{"compound": "orthorhombic LaRh(010) on cubic SrO(100)", "method": "r²SCAN+rVV10", "shortest distance across [Å]": 2.22, "interface dipole [eV]": 2.19}
{"compound": "face-centered cubic Pt(111) on hexagonal perovskite Ba₅Ta₄O₁₅(0001)", "method": "r²SCAN+rVV10", "shortest distance across [Å]": 2.71, "interface dipole [eV]": 2.91}
{"compound": "I41/a SrWO4(001) on Fd-3m La2Sn2O7(100)", "method": "r²SCAN+rVV10", "shortest distance across [Å]": 2.40}
{"compound": "3C-Ag(100) on cubic PtP₂(100)", "method": "r²SCAN+rVV10", "shortest distance across [Å]": 2.49, "interface dipole [eV]": -1.13}
{"compound": "cubic MgAg(110) on tetragonal MoO₂(100)", "method": "r²SCAN+rVV10", "shortest distance across [Å]": 1.92, "contact potential [eV]": -2.17}
{"compound": "NaCl-type GdSb(100) on orthorhombic OsAs₂(101)", "method": "r²SCAN+rVV10", "shortest distance across [Å]": 2.71, "interface dipole [eV]": -0.641}
{"compound": "P42/mnm IrO2(110) on Fd-3m Ge(100)", "method": "r²SCAN+rVV10", "shortest distance across [Å]": 1.81, "interface dipole [eV]": 1.60}
{"compound": "rhombohedral MgPSe₃(0001) on cubic Si(111)", "method": "r²SCAN+rVV10", "shortest distance across [Å]": 2.35}